1. clean Cu(111), reaction RuO4 → RuO3* + O* at a full inhibitor layer of diethyl sulfide (bound by Et2S → C4H9S* + ½ H2; 2.7 per nm²), 1.48 nm² cell, gas at 10 Pa: transition-state theory on optB88-vdW//r2SCAN+rVV10 (remark: not checked against measurements; from a constrained structure, not a true saddle; the inhibitors move aside, over an unknown barrier; the product can fall back, so it assumes a further step that takes 1 s; with estimated vibrations) log₁₀ of the net reaction rate per surface site (s⁻¹) at 150 °C, side reactions ignored -7.0, log₁₀ of the net reaction rate per surface site (s⁻¹) at 250 °C, side reactions ignored -5.5, log₁₀ of the net reaction rate per surface site (s⁻¹) at 350 °C, side reactions ignored -4.5
2. adlayer of NiCp on Al/Ni-terminated NiAl(110), 0.94 nm² cell: rev-vdW-DF2 (remark: not checked against measurements) average formation energy per adsorbed species at 1.1 per square nanometre, referred to solid nickel and the gases CH4 and H2 4.96 eV, average formation energy per adsorbed species at 2.1 per square nanometre, referred to solid nickel and the gases CH4 and H2 5.02 eV, average formation energy per adsorbed species at 3.2 per square nanometre, referred to solid nickel and the gases CH4 and H2 5.21 eV, average formation energy per adsorbed species at 4.3 per square nanometre, referred to solid nickel and the gases CH4 and H2 5.45 eV
3. [Ru(C2O4)2(H2O)2]− in water, octahedral, doublet, ligand bound by 4 carboxyl O; ligand, in any protonation state: oxalate: ωB97M-V/SMD//B3LYP-D4 with no outer waters lowest Ru–O(carboxyl) Wiberg bond index 0.40, highest Ru–O(carboxyl) Wiberg bond order 0.47, Ru–O(water) Wiberg bond order 0.31
4. clean Si(100)-p(2×2) surface with asymmetric dimers, C atom (in C4H10N; bonded to 2 H, N and C; one of 2 alike) of reacted SiH3(NEt2) (split into SiH3 (on Si) and C4H10N (on Si)), coverage 0.85 per nm²: r2SCAN+rVV10 (remark: other products may be lower) r(C-H) 1.10 angstrom, r(C-N) 1.46 angstrom, length of the C–C bond 1.52 angstrom, vertical distance above the highest heavy atom of the adsorbate-free surface 1.8 angstrom
5. ordered Hf0.5Zr0.5O2 [Pc, monoclinic], V_O-Al_Zr complex, polar orthorhombic phase, Hf and Zr in alternate (001) planes, charge +2, spin 1/2, on the O site with 2 Hf and 2 Zr at a mean 2.19 Å, about C1 symmetry, nucleus: Hf with 6 O at 2.00 to 2.21 Å, 3.26 Å from the atom with the most spin: HSE06 hybrid DFT (remark: the isotropic part lacks core polarization) ¹⁷⁷Hf Fermi contact hyperfine interaction -4.16 MHz, b(¹⁷⁷Hf) in A∥ = a + 2b -0.20 MHz
6. amorphous HfO2 with 6.7 OH per nm², reaction OH* + triazole → C2H2N3* + H2O (triazole = 1,2,4-triazole), 1.19 nm² cell: optB88-vdW//r2SCAN+rVV10 (remark: r2SCAN+rVV10 missed its lab check on barriers; a lower path may exist; one patch of a glass that a learned potential made) Ea from the adsorbed state 0.73 eV, apparent barrier (transition state vs. separated reactants) -0.76 eV
7. clean Ru(0001), isopropanol adsorbed, 1.01 nm² cell: transition-state theory on r2SCAN+rVV10 Arrhenius activation energy Ea,des for desorption of the intact molecule, T = 250 °C 1.02 eV, log10 of the attempt frequency for molecular desorption in s⁻¹ at 250 °C 16.6, log10[k_des,mol (s⁻¹)] at 150 °C 4.5, log10[k_des,mol (s⁻¹)] at 250 °C 6.8, log10[k_des,mol (s⁻¹)] at 350 °C 8.4, log10[k_des,mol (s⁻¹)] at 450 °C 9.5
8. reaction CdCl⁻(g) → Cd(g) + Cl⁻(g): ωB97M-V//ωB97X-D3(BJ) (remark: not checked against measurements) dissociation energy at 0 K 0.72 eV
9. electron-impact fragmentation of Ti(O)H2 gas into the cation Ti(O)H⁺ and the atomic anion H⁻: r2SCAN-D4//ωB97X-D3(BJ) (remark: not checked against measurements) 0 K thermochemical threshold energy 9.63 eV
10. a-InGaZnO (In:Ga:Zn = 3:1:2), Zn atom (bonded to 4 O; 3.20 Å from the defect) at an O vacancy holding two H (charge 0; as two H on metals; the missing O was bonded to 2 In and 1 Ga; nearest metals Ga at 1.8 Å, In at 2.1 Å, In at 2.4 Å, Ga at 3.4 Å and Zn at 3.5 Å): r2SCAN meta-GGA (remark: not checked against measurements; a learned potential made the glass; with the core hole its sign may differ) Zn 1s XPS binding energy shift (initial-state approximation) referenced to the mean of all Zn sites in the defect-free film 0.33 eV, Zn 1s binding energy shift without final-state effects, relative to the same atom in the absence of the defect 0.08 eV
11. reaction CF2I(g) → CF2(g) + I(g): B2GP-PLYP-D3(BJ)//ωB97X-D3(BJ) (remark: not checked against measurements) energy required to break the bond at T = 0 K 0.82 eV
12. Cl on O's site in amorphous In-Ga-Zn oxide (In:Ga:Zn = 5:1:6), at an O site originally bonded to Ga at 1.87 Å, Zn at 2.02 Å, Zn at 2.10 Å, Zn at 2.14 Å, Fermi level at the conduction band minimum, against ½Cl2 and ½O2: DD-PBE0 (remark: a learned potential made the glass; not checked against measurements; one site in one model; may include the glass's own relaxation) formation energy of the defect in the +1 charge state 1.38 eV, formation energy of the defect in the -1 charge state 2.46 eV
13. α-quartz SiO2, Ir_Si, charge +2, spin 1/2, about C2 symmetry, nucleus: Ir with 4 O at 1.77 to 1.80 Å, part of the defect and with the most spin: PBEsol on HSE06 geometries (remark: transition-metal guests' couplings missed their lab check; the orbital term is left out, and may be large; the isotropic part lacks core polarization) axial ¹⁹³Ir hyperfine coupling b (A∥ = a + 2b) -16.0 MHz
14. gaseous RuCpMe(CO)⁺, doublet, cation of: carbonyl(cyclopentadienyl)(methyl)ruthenium: ωB97X-D3(BJ) length of the shortest bond between central Ru and ligand C 1.928 angstrom, maximum Ru–C distance (central atom to ligand) 2.290 angstrom, angle between two Ru–C bonds 84 deg, C-Ru-Cp angle (min.) 121 deg, largest C–Ru–Cp(centroid) angle 127 deg
15. reaction Rh(CH3C(O)CHC(CH2)O)(CO)2* → Rh(CO)2* + CH3C(O)CHC(CH2)O* on Si-terminated MnP-type RhSi(011) (axes b < a < c): rev-vdW-DF2 (remark: this method puts whole depositions too far uphill) reaction energy at infinite separation of the adsorbed species -1.02 eV
16. the reaction N2H4* → NH2NH* + H* on Ir(111): optB88-vdW//rev-vdW-DF2 (remark: the same calculation in rev-vdW-DF2 missed its lab check) activation energy (Ea) relative to the adsorbed reactant state 0.71 eV, transition-state energy relative to the gas-phase reactant -0.93 eV
17. Sn 4-atom cluster on the bare (001) face of tetragonal W2N (β-Mo2N-type), lowest form found, unreacted with the surface: r2SCAN+rVV10 (remark: this method missed its lab check; the program warned about an electronic state; the slab's magnetism may be an artefact; the surface is metastable, as it has a lower form) energy required to detach a single atom from the cluster onto the bare surface as an isolated adatom -0.20 eV
18. amorphous Hf2Si2O5N2, reaction Hf-N + H2O → Hf-OH + H-N of one molecule with one Hf-N bond, at one 2.08 Å bond picked for a low transition state and for a low product, with the attacked Hf bonded to 3 N and 2 O, and the leaving N to 1 Si and 2 Hf at angles of 97° and 117° to the bond, before the molecule comes: r2SCAN+rVV10 (remark: a learned potential made the glass) partial charge of the attacked hafnium from Bader analysis 2.46 e, net Bader charge on the departing N -1.97 e
19. substitutional fluorine impurity (F_O) in amorphous In-Ga-Zn-O of composition In:Ga:Zn = 1:1:2, at an O site originally bonded to Ga at 1.80 Å, Ga at 1.88 Å, Zn at 1.96 Å: HSE06 (relaxed in HSE06) (remark: a learned potential made the glass; not checked against measurements; one site in one model) ΔE_rxn of O vacancy filling (½F2 reference, charge 0 → +1, EF = EC, negative when favored) -3.88 eV, ΔE_rxn of O vacancy filling (½F2 reference, charge +2 → +1, EF = EC, negative when favored) -4.04 eV
20. the gas-phase dissociative ionization e⁻ + Ru(CO)3(py) → Ru(CO)3⁺ + pyridine + 2 e⁻, py: pyridine: B2GP-PLYP-D3(BJ)//ωB97X-D3(BJ) (remark: not checked against measurements) 0 K thermochemical threshold energy 9.62 eV
21. neutral Na atom interacting with a neutral Re atom in vacuum, lowest electronic state found, spin-unrestricted: scalar-relativistic r2SCAN number of unpaired electrons (nα − nβ) at r = 0.25 Å 0.00, number of unpaired electrons (nα − nβ) at r = 0.3 Å 2, number of unpaired electrons (nα − nβ) at r = 0.35 Å 2, number of unpaired electrons (nα − nβ) at r = 0.4 Å 2, number of unpaired electrons (nα − nβ) at r = 0.45 Å 2, number of unpaired electrons (nα − nβ) at r = 0.5 Å 2
22. amorphous Cu80N20, melt-quenched: DFT (PBEsol) (remark: some light atoms bonded to each other; partly a metal with trapped N2 molecules; its elements have begun to separate, so it may depend on the cell's size; not fully relaxed; a learned potential made the glass) typical nearest-neighbour N–N separation 2.03 angstrom, typical N–Cu distance (closest Cu to each N) 1.89 angstrom, typical nearest-neighbour Cu–Cu separation 2.41 angstrom
23. single Hf adatom on monolayer MoS2: r2SCAN+rVV10 minimum adatom–S distance at the TS of the lowest-barrier hop 2.35 angstrom, elevation above the unadsorbed surface's outermost atom at the activated state of the easiest hop 1.62 angstrom, QTAIM (Bader) charge at the saddle point of the lowest-barrier hop 1.18 e, adatom local spin magnetic moment, magnitude, by Hirshfeld analysis at the saddle of the minimum-barrier hop 1.90 μ_B
24. reaction in which H2O2 in water oxidizes the germanium–silicon bond of the SiGe model cluster GeH2(OH)-SiH3, 3 further explicit waters, etchant at 1 mol/L, multistep oxidation: LC-ωPBE-D3(BJ)/SMD//B3LYP-D4 (remark: this method missed its lab check; ωB97M-V's barriers for Ge and SiGe are far above those from measured etch rates) ΔG‡ at 25 °C (maximum rise in G from the reactants or any prior minimum) 125.0 kJ mol⁻¹, log10(k_Eyring/s⁻¹) per bond at 25 °C with 1 mol/L etchant -9.1